orthorhombic MoTiN₂ (Imm2), (001) biaxial strain, ε = -1.6% by r²SCAN => maximum first-shell bond length around titanium 2.162 Å, out-of-plane strain ε_⊥ for the (001) orientation 0.751 %